DFT results

Within PBEsol, the (110) surface of W2Mo3 [C2/m, no. 12] (d_slab = 12.6 Å) is found to have a computed energy gap of 0.0 eV.